Within HSE06, F on O's site next to P on Si's site in alpha-quartz SiO2 in P3221 (charge -1, spin 1/2, about C1 symmetry, nucleus: O with 2 Si at 1.59 to 1.71 Å, 2.98 Å from the atom with the most spin) (remark: this charge is never the stable one) is found to have an isotropic ¹⁷O hyperfine coupling a of -58.8 MHz, an axial ¹⁷O hyperfine coupling b (A∥ = a + 2b) of -3.08 MHz, a quadrupole coupling eQVzz/h of ¹⁷O of -5.66 MHz, a field-gradient asymmetry η of 0.04, a net spin on the atom (in its Voronoi cell) of 0.028 electrons and a net s spin on the atom (in its PAW sphere) of 0.006 electrons. A vacancy–In defect pair (V_O–In_Hf) in m-hafnium oxide (charge 0, spin 1/2, on the O site with 3 Hf at a mean 2.08 Å, about C1 symmetry, nucleus: O with 3 Hf at 2.10 to 2.21 Å and 1 In at 2.29 Å, 2.29 Å from the atom with the most spin) was studied in HSE06 (remark: this charge is never the stable one), where its isotropic ¹⁷O hyperfine coupling a equals -22.2 MHz, its axial ¹⁷O hyperfine coupling b (A∥ = a + 2b) equals -3.23 MHz, its quadrupole coupling eQVzz/h of ¹⁷O equals -1.44 MHz, its field-gradient asymmetry η equals 0.26, its net spin on the atom (in its Voronoi cell) equals 0.028 electrons and its net s spin on the atom (in its PAW sphere) equals 0.003 electrons. Within PBEsol on HSE06 geometries, a substitutional Zr impurity at the Al site in α-alumina (charge -1, spin 1, about C3 symmetry, nucleus: O with 4 Al at 1.84 to 2.00 Å, 3.2 Å from the atom with the most spin, mean of 3 alike) is found to have an isotropic ¹⁷O hyperfine coupling a of -8.28 MHz, an axial ¹⁷O hyperfine coupling b (A∥ = a + 2b) of -0.73 MHz, a quadrupole coupling eQVzz/h of ¹⁷O of 2.07 MHz and a net spin on the atom (in its Voronoi cell) of 0.024 electrons.